Simulation summary

yttrium platinum indium germanide (Y4PtInGe4) [C2/m]
functional: DFT-r2SCAN
Y 4d orbital occupancy per atom: 2.1
barycentre of the filled part of the Y 4d band referenced to the Fermi energy: -2.54 eV
Pt 5d orbital occupancy per atom: 8.9
barycentre of the filled part of the Pt 5d band referenced to the Fermi energy: -4.02 eV
In 5s orbital occupancy per atom: 1.1
barycentre of the filled part of the In 5s band referenced to the Fermi energy: -6.05 eV

La-Ir-Ag-Al compound La2IrAgAl [P2_1/m]
functional: DFT-r2SCAN
Ag 4d orbital occupancy per atom: 9.7
barycentre of the filled part of the Ag 4d band referenced to the Fermi energy: -5.32 eV
Al 3p orbital occupancy per atom: 2.2
barycentre of the filled part of the Al 3p band referenced to the Fermi energy: -2.67 eV

Y-Zr-Co compound Y4ZrCo5 [P4/mmm]
functional: DFT-r2SCAN
Y 4d orbital occupancy per atom: 2.3
barycentre of the filled part of the Y 4d band referenced to the Fermi energy: -1.75 eV
Zr 4d orbital occupancy per atom: 3.2
barycentre of the filled part of the Zr 4d band referenced to the Fermi energy: -2.10 eV
Co 3d orbital occupancy per atom: 7.8
barycentre of the filled part of the Co 3d band referenced to the Fermi energy: -1.75 eV

Au-In compound Au6In [P4/mmm]
functional: DFT-r2SCAN
Au 5d orbital occupancy per atom: 9.7
barycentre of the filled part of the Au 5d band referenced to the Fermi energy: -4.35 eV
In 5s orbital occupancy per atom: 1.4
barycentre of the filled part of the In 5s band referenced to the Fermi energy: -6.15 eV
In 5p orbital occupancy per atom: 2.3
barycentre of the filled part of the In 5p band referenced to the Fermi energy: -4.56 eV

Na2MnGeSe4 [I-4]
functional: r2SCAN+rVV10
Mn 3d orbital occupancy per atom: 5.3
centre of gravity of the occupied Mn 3d states with respect to the top of the valence band: -2.71 eV
Ge 4s orbital occupancy per atom: 1.3
centre of gravity of the occupied Ge 4s states with respect to the top of the valence band: -9.71 eV
Ge 4p orbital occupancy per atom: 2.2
Se 4p orbital occupancy per atom: 4.8

MgNi4Si2 [I4/mcm]
functional: DFT-r2SCAN
Ni 3d orbital occupancy per atom: 8.9
barycentre of the filled part of the Ni 3d band referenced to the Fermi energy: -2.19 eV
Si 3p orbital occupancy per atom: 3.2
barycentre of the filled part of the Si 3p band referenced to the Fermi energy: -4.32 eV

Sr-Mg-Ir compound SrMgIr [Pnma]
functional: DFT-r2SCAN
Ir 5d orbital occupancy per atom: 8.9
barycentre of the filled part of the Ir 5d band referenced to the Fermi energy: -1.50 eV

lanthanum nickel germanide (La6Ni2Ge) [Immm]
functional: DFT-r2SCAN
Ge 4s orbital occupancy per atom: 1.4
barycentre of the filled part of the Ge 4s band referenced to the Fermi energy: -7.96 eV
Ge 4p orbital occupancy per atom: 2.9
barycentre of the filled part of the Ge 4p band referenced to the Fermi energy: -1.86 eV

TlPSeS2 [Immm]
functional: r2SCAN+rVV10
Tl 6s orbital occupancy per atom: 1.9
centre of gravity of the occupied Tl 6s states with respect to the top of the valence band: -3.85 eV
Tl 6p orbital occupancy per atom: 0.9
P 3p orbital occupancy per atom: 2.9
Se 4p orbital occupancy per atom: 4.2
centre of gravity of the occupied Se 4p states with respect to the top of the valence band: -2.78 eV

BaPtWO6 [P312]
functional: DFT-r2SCAN
Ba 5p orbital occupancy per atom: 5.9
centre of gravity of the occupied Ba 5p states with respect to the top of the valence band: -11.11 eV
Pt 5d orbital occupancy per atom: 7.6
centre of gravity of the occupied Pt 5d states with respect to the top of the valence band: -3.60 eV
W 5d orbital occupancy per atom: 3.1
centre of gravity of the occupied W 5d states with respect to the top of the valence band: -5.10 eV

calcium yttrium gold selenide (CaYAuSe3) [Pnma]
functional: DFT-r2SCAN
Y 4d orbital occupancy per atom: 1.9
Au 5d orbital occupancy per atom: 9.7
centre of gravity of the occupied Au 5d states with respect to the top of the valence band: -4.15 eV
Se 4p orbital occupancy per atom: 4.9
centre of gravity of the occupied Se 4p states with respect to the top of the valence band: -2.79 eV

calcium zinc silicide (Ca2Zn5Si3) [P4mm]
functional: DFT-r2SCAN
Zn 3d orbital occupancy per atom: 10
barycentre of the filled part of the Zn 3d band referenced to the Fermi energy: -7.78 eV
Si 3p orbital occupancy per atom: 4.0
barycentre of the filled part of the Si 3p band referenced to the Fermi energy: -3.30 eV

yttrium titanium germanide (YTiGe3) [P6_3/mmc]
functional: DFT-r2SCAN
Ge 4p orbital occupancy per atom: 2.9
barycentre of the filled part of the Ge 4p band referenced to the Fermi energy: -3.42 eV

magnesium nickel silicide (Mg2Ni3Si) [P6_3/mmc]
functional: DFT-r2SCAN
Ni 3d orbital occupancy per atom: 9.0
barycentre of the filled part of the Ni 3d band referenced to the Fermi energy: -2.00 eV
Si 3p orbital occupancy per atom: 3.5
barycentre of the filled part of the Si 3p band referenced to the Fermi energy: -4.21 eV

ordered K1.5Li0.5SeO4 [P-3m1]
functional: DFT-r2SCAN
K 3p orbital occupancy per atom: 6.0
centre of gravity of the occupied K 3p states with respect to the top of the valence band: -10.75 eV
Se 4p orbital occupancy per atom: 1.4
centre of gravity of the occupied Se 4p states with respect to the top of the valence band: -4.90 eV
O 2p orbital occupancy per atom: 5.0
centre of gravity of the occupied O 2p states with respect to the top of the valence band: -1.77 eV

KCuMnSe2S [Cmcm]
functional: DFT-r2SCAN
Se 4p orbital occupancy per atom: 4.8
barycentre of the filled part of the Se 4p band referenced to the Fermi energy: -2.83 eV
S 3p orbital occupancy per atom: 4.9
barycentre of the filled part of the S 3p band referenced to the Fermi energy: -3.39 eV

sodium thallium strontium chloride (NaTlSrCl6) [P-31c]
functional: r2SCAN+rVV10
Tl 6s orbital occupancy per atom: 1.0
centre of gravity of the occupied Tl 6s states with respect to the top of the valence band: -5.55 eV
Tl 6p orbital occupancy per atom: 1.3
Cl 3p orbital occupancy per atom: 5.6
centre of gravity of the occupied Cl 3p states with respect to the top of the valence band: -1.07 eV

Ag2GeF6 [P2_1/c]
functional: DFT-r2SCAN
Ag 4d orbital occupancy per atom: 10
centre of gravity of the occupied Ag 4d states with respect to the top of the valence band: -0.41 eV
Ge 4s orbital occupancy per atom: 0.5
centre of gravity of the occupied Ge 4s states with respect to the top of the valence band: -8.61 eV
Ge 4p orbital occupancy per atom: 0.7
centre of gravity of the occupied Ge 4p states with respect to the top of the valence band: -5.96 eV

W2O2Te3Se4Cl8 [Cc]
functional: r2SCAN+U+rVV10
W 5d orbital occupancy per atom: 3.5
centre of gravity of the occupied W 5d states with respect to the top of the valence band: -4.80 eV
O 2p orbital occupancy per atom: 4.7
centre of gravity of the occupied O 2p states with respect to the top of the valence band: -5.23 eV
Te 5s orbital occupancy per atom: 1.9
centre of gravity of the occupied Te 5s states with respect to the top of the valence band: -11.34 eV

Ni-Cu-Al compound Ni6CuAl [P4/mmm]
functional: DFT-r2SCAN
Ni 3d orbital occupancy per atom: 8.9
barycentre of the filled part of the Ni 3d band referenced to the Fermi energy: -2.02 eV
Cu 3d orbital occupancy per atom: 9.7
barycentre of the filled part of the Cu 3d band referenced to the Fermi energy: -3.07 eV
Al 3p orbital occupancy per atom: 2.5
barycentre of the filled part of the Al 3p band referenced to the Fermi energy: -4.34 eV

Sr-Mg-Au compound SrMg2Au2 [P4/mmm]
functional: DFT-r2SCAN
Au 5d orbital occupancy per atom: 9.8
barycentre of the filled part of the Au 5d band referenced to the Fermi energy: -4.87 eV

Cr-Co compound CrCo5 [Cm]
functional: DFT-r2SCAN
Cr 3d orbital occupancy per atom: 5.1
barycentre of the filled part of the Cr 3d band referenced to the Fermi energy: -2.70 eV
Co 3d orbital occupancy per atom: 7.8
barycentre of the filled part of the Co 3d band referenced to the Fermi energy: -2.68 eV

strontium nickel arsenide (Sr3Ni2As3) [Cmcm]
functional: DFT-r2SCAN
Ni 3d orbital occupancy per atom: 9.1
barycentre of the filled part of the Ni 3d band referenced to the Fermi energy: -1.31 eV
As 4s orbital occupancy per atom: 1.7
barycentre of the filled part of the As 4s band referenced to the Fermi energy: -10.79 eV
As 4p orbital occupancy per atom: 4.3
barycentre of the filled part of the As 4p band referenced to the Fermi energy: -2.83 eV

aluminum oxide (Al2O3) [C2/m]
functional: DFT-r2SCAN
Al 3p orbital occupancy per atom: 0.7
centre of gravity of the occupied Al 3p states with respect to the top of the valence band: -4.79 eV
O 2p orbital occupancy per atom: 5.2
centre of gravity of the occupied O 2p states with respect to the top of the valence band: -3.69 eV